First-principles data

Formula, Method, Remark, Result
reaction NiCp(NO)* → Ni(Cp)* + NO* on Al-terminated Ni2Al3(10-11), harmonic transition-state theory on rev-vdW-DF2, "this method missed its lab check on barriers; it probably has a faster way to split; only an estimate, as no saddle converged; further bonds break past the saddle", "log10(k1/s⁻¹), forward step, T = 200 °C 9.4; log10(k1/s⁻¹), forward step, T = 300 °C 10.0; log10(k1/s⁻¹), forward step, T = 400 °C 10.4; 300 °C reverse rate constant per site at unit coverages, log10(k/s⁻¹) -10.5; base-10 logarithm of the reactive sticking coefficient at 300 °C 0.0"
the reaction Rh(CH2CHCH2)2(CH2CHCH)* → Rh(CH2CHCH2)2* + CH2CHCH* on Rh(100), harmonic transition-state theory on rev-vdW-DF2, this method missed its lab check on barriers; a bond is so stretched that an adsorbate may be little more than its pieces; the path may not begin at the reactant's pose, "log10(k1/s⁻¹), forward step, T = 200 °C 11.3; log10(k1/s⁻¹), forward step, T = 300 °C 11.6; log10(k1/s⁻¹), forward step, T = 400 °C 11.9"
dissociation of surface-bound cyclo[C(CHCH2)CCCHCH] into cyclo[C(CHCH)CCCHCH]* and H* on NiAl(100) terminated by Al, harmonic transition-state theory on RPBE//rev-vdW-DF2, -, "log10(k1/s⁻¹), forward step, T = 200 °C 9.2; log10(k1/s⁻¹), forward step, T = 300 °C 10.0; log10(k1/s⁻¹), forward step, T = 400 °C 10.5; 300 °C reverse rate constant per site at unit coverages, log10(k/s⁻¹) 4.8"
"COOH(a) → CO(a) + OH(a), HfN(100), Hf/N termination", harmonic transition-state theory on optB88-vdW//rev-vdW-DF2, the same calculation in rev-vdW-DF2 missed its lab check on barriers, "log10(k1/s⁻¹), forward step, T = 200 °C 8.7; log10(k1/s⁻¹), forward step, T = 300 °C 9.4; log10(k1/s⁻¹), forward step, T = 400 °C 9.9; 300 °C reverse rate constant per site at unit coverages, log10(k/s⁻¹) 0.0"